Computed values

With G0W0@ωB97X-D3(BJ)//ωB97X-D3(BJ), we obtain for gaseous AlCl2(iPr-amd) (name: dichloro(N,N'-diisopropylacetamidinato)aluminium) (remark: not checked against measurements) a binding energy of occupied level 20 (counted from the highest, with levels of like energy grouped) of 20.8 eV, a binding energy of occupied level 21 (counted from the highest, with levels of like energy grouped) of 22.7 eV, a binding energy of occupied level 22 (counted from the highest, with levels of like energy grouped) of 24.0 eV, a binding energy of occupied level 23 (counted from the highest, with levels of like energy grouped) of 24.1 eV, a binding energy of occupied level 24 (counted from the highest, with levels of like energy grouped) of 24.3 eV and a binding energy of occupied level 25 (counted from the highest, with levels of like energy grouped) of 25.5 eV. Calculations on gaseous SiF3(OPh) (name: trifluoro(phenoxy)silane) with G0W0@ωB97X-D3(BJ)//ωB97X-D3(BJ) (remark: not checked against measurements) yield a binding energy of occupied level 20 (counted from the highest, with levels of like energy grouped) of 20.4 eV, a binding energy of occupied level 21 (counted from the highest, with levels of like energy grouped) of 21.1 eV, a binding energy of occupied level 22 (counted from the highest, with levels of like energy grouped) of 24.0 eV, a binding energy of occupied level 23 (counted from the highest, with levels of like energy grouped) of 26.8 eV, a binding energy of occupied level 24 (counted from the highest, with levels of like energy grouped) of 32.7 eV and a binding energy of occupied level 25 (counted from the highest, with levels of like energy grouped) of 38.0 eV.